[HSE] c-boron nitride, interstitial H, charge-neutral, 1 unpaired spin (remark: from a small supercell, whose images affect the defect strongly): on-site force constant of H (softest direction) = 3.7 eV/Å², on-site force constant of H (intermediate direction) = 3.7 eV/Å², on-site force constant of H (stiffest direction) = 28.6 eV/Å²
[r²SCAN] B3 aluminum arsenide, interstitial H, q = +1 (remark: rough, as an atom is too loosely held to be harmonic): on-site force constant of H (softest direction) = 0.3 eV/Å², on-site force constant of H (intermediate direction) = 0.3 eV/Å², on-site force constant of H (stiffest direction) = 16.5 eV/Å²
[HSE] zinc blende boron phosphide in F-43m, no. 216, substitutional H on the P site, charge-neutral defect, H displaced from the lattice site after relaxation (remark: from a small supercell, whose images affect the defect strongly): on-site force constant of H (softest direction) = 2.8 eV/Å², on-site force constant of H (intermediate direction) = 2.8 eV/Å², on-site force constant of H (stiffest direction) = 25.1 eV/Å²
[GGA-PBEsol] wurtzite gallium(III) nitride, substitutional H on the N site, charge-neutral defect, H relaxed from the lattice site to an interstitial-like position next to a vacancy (remark: from a small supercell, whose images affect the defect strongly): on-site force constant of H (softest direction) = 1.8 eV/Å², on-site force constant of H (intermediate direction) = 2.1 eV/Å², on-site force constant of H (stiffest direction) = 11.3 eV/Å²
[r²SCAN] beta-Si3N4 in P63/m, interstitial H, charge +1: on-site force constant of H (softest direction) = 6.7 eV/Å², on-site force constant of H (intermediate direction) = 6.7 eV/Å², on-site force constant of H (stiffest direction) = 20.2 eV/Å²
[GGA-PBEsol] zinc blende gallium(III) phosphide, interstitial H, q = -1: on-site force constant of H (softest direction) = 2.1 eV/Å², on-site force constant of H (intermediate direction) = 2.1 eV/Å², on-site force constant of H (stiffest direction) = 4.9 eV/Å²
[r²SCAN] rutile SnO2 in P42/mnm, H on O's site, charge +1 (remark: rough, as a distortion around the defect is nearly unstable): on-site force constant of H (softest direction) = 2.3 eV/Å², on-site force constant of H (intermediate direction) = 2.4 eV/Å², on-site force constant of H (stiffest direction) = 4.1 eV/Å²
[r²SCAN] zinc blende gallium(III) arsenide in F-43m, no. 216, substitutional H on the As site, q = -2, off-site relaxation to a geometry resembling H_i + neighboring vacancy (remark: rough, as an atom is too loosely held to be harmonic): on-site force constant of H (softest direction) = 0.9 eV/Å², on-site force constant of H (intermediate direction) = 0.9 eV/Å², on-site force constant of H (stiffest direction) = 11.5 eV/Å²